Crystal & Case & Theory & Remark & ⁶⁷Zn NMR quadrupolar coupling parameter C_Q [MHz] & Asymmetry parameter of the nuclear quadrupole interaction \\
\hline
amorphous InGaZnO4 of low density (4.75 g/cm³) & Zn atom (bonded to 3 O; 2.52 Å from the defect) at interstitial H (charge -1; as a hydroxyl; nearest metals Zn at 2.5 Å, Zn at 2.5 Å, Zn at 3.2 Å, Ga at 3.6 Å and In at 3.6 Å) & r2SCAN & such values missed their lab check; a learned potential made the glass; metals trap two of the electrons, and in HSE06 such forms are almost never as stable as charge +1 & 25.4 & 0.34 \\